DFT results

- methyl-functionalized amorphous SiO2 representing SiOCH (Si-CH3 density 2.8 nm⁻², OH density 1.4 nm⁻²) after the surface reaction O-H* + MoOF4 → O-MoOF3* + HF, reaction MoOF3* + H2 → MoHOF2* + HF, surface cell area 1.45 nm², p = 10 Pa: transition-state theory on ωB97M-V//r²SCAN+rVV10 (remark: not checked against measurements; one patch of a glass that a learned potential made; the reference surface relaxed to a lower form; the slab may have a lower form) log10 of the net rate per site in s⁻¹ at 150 °C, ignoring competing reactions -16.2, log10 of the net rate per site in s⁻¹ at 250 °C, ignoring competing reactions -12.6, log10 of the net rate per site in s⁻¹ at 350 °C, ignoring competing reactions -10.2, log10 of the net rate per site in s⁻¹ at 450 °C, ignoring competing reactions -8.5